First-principles data

| Compound | Case | Theory | Remark | s contribution to the local spin moment in the PAW sphere [electrons] | p contribution to the atom's net spin in its projector augmented-wave (PAW) sphere [electrons] |
|---|---|---|---|---|---|
| non-crystalline InGaZnO4 | O atom (neighbours Ga at 1.88 Å (which has 5 O), Zn at 1.96 Å (3 O), In at 2.07 Å (4 O); 2.64 Å from the defect) at an O vacancy (charge +1; the missing O was bonded to 1 In, 1 Ga and 1 Zn; nearest metals Ga at 1.7 Å, Zn at 2.1 Å, In at 2.2 Å, Zn at 2.8 Å and Zn at 3.0 Å) | LAK on r²SCAN geometries | a learned potential made the glass; this form is never the stable one in HSE06 | 0.002 | 0.054 |